Simulation summary

YAuSb2 (space group P4/nmm), 121Sb Mössbauer spectrum; r2SCAN meta-GGA; average isomer shift relative to InSb -0.55 mm/s
orthorhombic CdSrCs2Sb2 (space group Pmc21, no. 26), antimony-121 Mössbauer spectra; r2SCAN+rVV10; average isomer shift relative to InSb 0.77 mm/s
orthorhombic Pd2Ba3Sb3 (space group Cmcm, no. 63), antimony-121 Mössbauer spectra; r2SCAN+rVV10; average isomer shift relative to InSb 0.87 mm/s
monoclinic In2MgBa2Sb4 (space group C2/m, no. 12), antimony-121 Mössbauer spectra; r2SCAN+rVV10; average isomer shift relative to InSb -0.27 mm/s
Y4Sb2AsTe (space group P2/m), 121Sb Mössbauer spectrum; r2SCAN+rVV10; average isomer shift relative to InSb 1.59 mm/s
monoclinic Mn3Cm2Sb3O14 (space group C2/m, no. 12), antimony-121 Mössbauer spectra; r2SCAN meta-GGA; average isomer shift relative to InSb 8.19 mm/s
orthorhombic PdHf3Sb7 (space group Pnma, no. 62), antimony-121 Mössbauer spectra; r2SCAN meta-GGA; average isomer shift relative to InSb -0.18 mm/s
triclinic BiCdSb (space group P1, no. 1), antimony-121 Mössbauer spectra; r2SCAN+rVV10; average isomer shift relative to InSb -1.90 mm/s
orthorhombic Pd6Pr3Sb5 (space group Pmmn, no. 59), antimony-121 Mössbauer spectra; r2SCAN meta-GGA; average isomer shift relative to InSb 1.29 mm/s
monoclinic PtPdY2Sb2 (space group Pm, no. 6), antimony-121 Mössbauer spectra; r2SCAN meta-GGA; average isomer shift relative to InSb 1.63 mm/s
monoclinic Y4Sb2PTe (space group P2/m, no. 10), antimony-121 Mössbauer spectra; r2SCAN+rVV10; average isomer shift relative to InSb 1.56 mm/s
Sr3Pt4Sb4 (space group Immm), 121Sb Mössbauer spectrum; r2SCAN+rVV10; average isomer shift relative to InSb 0.75 mm/s
rhombohedral InSb2Se (space group R3m, no. 160), antimony-121 Mössbauer spectra; r2SCAN+rVV10; average isomer shift relative to InSb -2.50 mm/s
orthorhombic PtBa2Sb3 (space group Fmmm, no. 69), antimony-121 Mössbauer spectra; r2SCAN+rVV10; average isomer shift relative to InSb -0.27 mm/s
monoclinic PdNiSc2Sb2 (space group Pm, no. 6), antimony-121 Mössbauer spectra; r2SCAN meta-GGA; average isomer shift relative to InSb 2.28 mm/s
CmSb3O9 (space group Cmcm), 121Sb Mössbauer spectrum; r2SCAN meta-GGA; average isomer shift relative to InSb 8.38 mm/s
monoclinic Sn3Sb2Se (space group P21/c, no. 14), antimony-121 Mössbauer spectra; r2SCAN+rVV10; average isomer shift relative to InSb -1.09 mm/s
monoclinic Hg2Ba5Sb4O2 (space group C2/m, no. 12), antimony-121 Mössbauer spectra; r2SCAN+rVV10; average isomer shift relative to InSb 0.27 mm/s
orthorhombic SrBaSb3 (space group Pnna, no. 52), antimony-121 Mössbauer spectra; r2SCAN+rVV10; average isomer shift relative to InSb -0.99 mm/s
orthorhombic Ni5Ca2Sb3 (space group Cmc21, no. 36), antimony-121 Mössbauer spectra; r2SCAN meta-GGA; average isomer shift relative to InSb 2.25 mm/s
tetragonal AuIr3La2Sb4 (space group P-4m2, no. 115), antimony-121 Mössbauer spectra; r2SCAN meta-GGA; average isomer shift relative to InSb 1.99 mm/s
triclinic CsSb2S4 (space group P-1, no. 2), antimony-121 Mössbauer spectra; r2SCAN+rVV10; average isomer shift relative to InSb -4.74 mm/s
BaRhPdSb2 (space group P4/nmm), 121Sb Mössbauer spectrum; r2SCAN meta-GGA; average isomer shift relative to InSb 0.38 mm/s
triclinic RbSb2S4 (space group P-1, no. 2), antimony-121 Mössbauer spectra; r2SCAN+rVV10; average isomer shift relative to InSb -4.79 mm/s
monoclinic CuNiHf4Sb2 (space group Pm, no. 6), antimony-121 Mössbauer spectra; r2SCAN meta-GGA; average isomer shift relative to InSb 2.45 mm/s
Fr3Sb5O9 (space group P31m), 121Sb Mössbauer spectrum; r2SCAN+rVV10; average isomer shift relative to InSb -1.33 mm/s
tetragonal AuLaSb2 (space group P4/nmm, no. 129), antimony-121 Mössbauer spectra; r2SCAN+rVV10; average isomer shift relative to InSb -0.35 mm/s
triclinic C10H8Cl2N2O3S2Sb2 (space group P-1, no. 2), antimony-121 Mössbauer spectra; r2SCAN+rVV10; average isomer shift relative to InSb -4.72 mm/s
tetragonal InNi4Ca2Sb3 (space group P-4m2, no. 115), antimony-121 Mössbauer spectra; r2SCAN meta-GGA; average isomer shift relative to InSb 1.90 mm/s
monoclinic Fe2VNbSb2 (space group Pm, no. 6), antimony-121 Mössbauer spectra; r2SCAN meta-GGA; average isomer shift relative to InSb 3.12 mm/s
rhombohedral Ga4InSb5 (space group R3m, no. 160), antimony-121 Mössbauer spectra; r2SCAN+rVV10; average isomer shift relative to InSb 0.64 mm/s
tetragonal RuYSb2 (space group P4/nmm, no. 129), antimony-121 Mössbauer spectra; r2SCAN meta-GGA; average isomer shift relative to InSb 0.14 mm/s